Computed values

1. ZnHgS2 (Pmn21): PET-MAD-S 1.6 (machine-learned potential) G_VRH 21.20 GPa, Hill Young's modulus EH 57.22 GPa, highest zone-center phonon frequency of the computed cell 313.1 cm-1
2. hexagonal LiScS₂ (No. 187): PET-MAD-S 1.6 (machine-learned potential) V/N 20.9 Å³ per atom
3. Hf2TaNbC2N2 (R3m), 2 + 2 superlattice: PET-OMat-S (machine-learned potential) V/N 11.6 Å³ per atom
4. SnGeS2Se2 (P3m1), 1 + 1 superlattice: LDA G_VRH 23.22 GPa, Hill Young's modulus EH 60.33 GPa, elastic stiffness coefficient c11 124.5 GPa, elastic stiffness coefficient c12 43.22 GPa, elastic stiffness coefficient c13 33.83 GPa, elastic stiffness coefficient c33 44.73 GPa
5. tetragonal YRhAs (No. 109): PET-OMat-S (machine-learned potential) V/N 20.3 Å³ per atom
6. trigonal Y₄AlGaN₆ (No. 164), 1/1 SL: PET-OMAD-S (machine-learned potential) G_VRH 61.36 GPa, Hill Young's modulus EH 165.0 GPa, elastic stiffness coefficient c11 289.7 GPa, elastic stiffness coefficient c12 139.7 GPa, elastic stiffness coefficient c13 98.89 GPa, elastic stiffness coefficient c33 334.5 GPa
7. SnSb₂Te₄, two-dimensional (2D) nanosheet, 180°-twisted bilayer, Te-on-Te stacking: PBE VBM depth below vacuum 4.81 eV
8. hexagonal Ti₂Sn (No. 194): PW91 D(E) averaged from about 0.4 eV below to about 0.4 eV above EF 0.899 states/eV per atom
9. InGaSe₂, two-dimensional (2D) nanosheet, bilayer, 0° twist, Se atop In: LDA adhesion energy between the two layers 0.161 J m⁻²
10. Au2AgIn (Pmm2): PBEsol D(E) averaged from about 0.4 eV below to about 0.4 eV above EF 0.261 states/eV per atom
11. monoclinic Li₂Mg₂BiAs (No. 11), 4/4 SL: PBE D(E) averaged from about 0.4 eV below to about 0.4 eV above EF 0.129 states/eV per atom
12. WSe₂, two-dimensional (2D) nanosheet: LDA VBM depth below vacuum 5.35 eV
13. orthorhombic InGaPAs (No. 25), 1/1 SL: PBEsol bulk modulus B 68 GPa
14. orthorhombic InAl₃As₂P₂ (No. 38), 1/1 SL: r2SCAN hole eff. mass (directional harmonic avg.) 0.283 m_0
15. triclinic CoCuAs₂P₂ (No. 2), 2/2 SL: MACE-MPA-0 (machine-learned potential) formation energy per atom -0.12 eV atom⁻¹
16. Co2AgPd (P-6m2), 3 + 3 superlattice: PBE formation energy per atom 0.27 eV atom⁻¹
17. orthorhombic SiGe (No. 51), 4/4 SL: GFN1-xTB (tight binding) bulk modulus B 79 GPa
18. CdZnO2 (Pmc21): SevenNet-l3i5 (machine-learned potential) V/N 14.6 Å³ per atom
19. orthorhombic HfGeSi₂O₈ (No. 44), 1/1 SL: PBEsol electron effective mass m* 0.38 m_0
20. SnS₂, two-dimensional (2D) nanosheet, bilayer, one layer rotated by 180°, S directly above Sn: r2SCAN+rVV10 theoretical minimum direct band gap 1.984 eV
21. BiSbSeTe₂, two-dimensional (2D) nanosheet, bilayer, 0° twist, Te atop Se: HSE06 theoretical minimum direct band gap 0.760 eV
22. GeBiSbTe₄, two-dimensional (2D) nanosheet, two monolayers stacked with a 180° twist, tellurium above deeper-lying tellurium: rev-vdW-DF2 (remark: doubtful) workfunction 5.36 eV
23. trigonal WMoSeSTe₂ (No. 156), 1/1 SL: MACE-MPA-0+D3(BJ) (machine-learned potential) V/N 21.8 Å³ per atom
24. WTe2, sheet: PBEsol theoretical bandgap energy 1.12 eV
25. TaS₂, two-dimensional (2D) nanosheet, bilayer, one layer rotated by 180°, S directly above Ta: r2SCAN D(E) averaged from about 0.2 eV below to about 0.2 eV above EF 0.727 states/eV per atom
26. tetragonal Ti₂PdPtGeSi (No. 115), 2/2 SL: PBE formation energy per atom -0.76 eV atom⁻¹
27. wurtzite ZnTe (No. 186): PBEsol hole eff. mass (directional harmonic avg.) 0.198 m_0 [experiment: ZnTe (F-43m): hole mass = 0.6 m_e (300 K)]
28. cubic perovskite MgRbF₃: LDA electron effective mass m* 0.47 m_0
29. Bi₂Se₂Te, two-dimensional (2D) nanosheet, 180°-twisted bilayer, Se-on-Se stacking: HSE06@PBE theoretical bandgap energy 1.48 eV
30. orthorhombic TaVNbCN₂ (No. 38), 1/1 SL: PBEsol V/N 10.6 Å³ per atom
31. orthorhombic AlInGaP₂As (No. 25), 1/1 SL: PET-MAD-S 1.6 (machine-learned potential) V/N 22.9 Å³ per atom
32. VTe₂, two-dimensional (2D) nanosheet, bilayer, one layer rotated by 180°, Te directly above V: LDA workfunction 5.28 eV